Calculated properties

Crystal, Symmetry, Case, Method, Remark, top zone-centre optical mode [1/cm]
vanadium diantimonide, No. 140, on the lattice of FeSb2, DFT (r2SCAN), without LO-TO splitting, 222
AlGa3AsP3, No. 6, -, DFT (r2SCAN), without LO-TO splitting, 436